- CsHgAsS<sub>3</sub> (space group No. 14): r2SCAN+rVV10 5p orbital population per Cs atom (occupied states) 6.0, occupied Cs 5p band centre relative to the VBM -7.64 eV, 5d orbital population per Hg atom (occupied states) 9.9, occupied Hg 5d band centre relative to the VBM -6.17 eV, 4s orbital population per As atom (occupied states) 1.7, occupied As 4s band centre relative to the VBM -10.33 eV
- LaScAs (space group No. 129): r2SCAN+rVV10 5d orbital population per La atom (occupied states) 2.2, centroid of the occupied La 5d PDOS (E<sub>F</sub> = 0) -1.98 eV, 4f orbital population per La atom (occupied states) 0.1, centroid of the occupied La 4f PDOS (E<sub>F</sub> = 0) -1.71 eV, 3d orbital population per Sc atom (occupied states) 1.9, centroid of the occupied Sc 3d PDOS (E<sub>F</sub> = 0) -1.46 eV
- TiBrCl<sub>2</sub> (space group No. 38): r2SCAN+U+rVV10 3d orbital population per Ti atom (occupied states) 2.5, occupied Ti 3d band centre relative to the VBM -2.71 eV, 4p orbital population per Br atom (occupied states) 5.3, occupied Br 4p band centre relative to the VBM -2.67 eV, 3p orbital population per Cl atom (occupied states) 5.4, occupied Cl 3p band centre relative to the VBM -3.41 eV
- Ti2AsTe2 (space group R-3m): r2SCAN+rVV10 5s orbital population per Te atom (occupied states) 1.8, centroid of the occupied Te 5s PDOS (E<sub>F</sub> = 0) -11.19 eV, 5p orbital population per Te atom (occupied states) 4.3, centroid of the occupied Te 5p PDOS (E<sub>F</sub> = 0) -2.80 eV
- C<sub>11</sub>H<sub>11</sub>N<sub>3</sub>S<sub>2</sub> (space group No. 2): r2SCAN+rVV10 3p orbital population per S atom (occupied states) 4.0, occupied S 3p band centre relative to the VBM -2.57 eV
- K2Na3TlI6 (space group C2/m): r2SCAN+rVV10 3p orbital population per K atom (occupied states) 6.0, occupied K 3p band centre relative to the VBM -12.98 eV, 6s orbital population per Tl atom (occupied states) 2.0, occupied Tl 6s band centre relative to the VBM -3.87 eV, 6p orbital population per Tl atom (occupied states) 1.0, 5p orbital population per I atom (occupied states) 5.6
- YRh<sub>2</sub>B<sub>2</sub> (space group No. 139): r2SCAN 4d orbital population per Y atom (occupied states) 1.9, centroid of the occupied Y 4d PDOS (E<sub>F</sub> = 0) -3.16 eV, 4d orbital population per Rh atom (occupied states) 8.1, centroid of the occupied Rh 4d PDOS (E<sub>F</sub> = 0) -3.75 eV, 2p orbital population per B atom (occupied states) 2.4, centroid of the occupied B 2p PDOS (E<sub>F</sub> = 0) -3.80 eV
- Ti2Mn4Ge3C3 (space group C2/c): r2SCAN 4p orbital population per Ge atom (occupied states) 2.9, centroid of the occupied Ge 4p PDOS (E<sub>F</sub> = 0) -3.83 eV, 2p orbital population per C atom (occupied states) 3.5, centroid of the occupied C 2p PDOS (E<sub>F</sub> = 0) -4.24 eV